- amorphous InGaZnO4 of low density (4.75 g/cm³), O atom (neighbours Ga at 1.88 Å (which has 4 O), Ga at 1.91 Å (4 O), In at 2.29 Å (5 O); 2.28 Å from the defect) at an O vacancy (charge +2; the missing O was bonded to 2 In and 1 Ga; nearest metals In at 1.9 Å, In at 2.5 Å, Ga at 2.7 Å, Ga at 3.4 Å and In at 3.8 Å): r2SCAN with half a core hole (remark: such values missed their lab check; a learned potential made the glass) O K-edge onset energy relative to that of the same atom in the defect-free cell -0.82 eV, O K-edge absorption centroid shift relative to the same atom without the defect -0.59 eV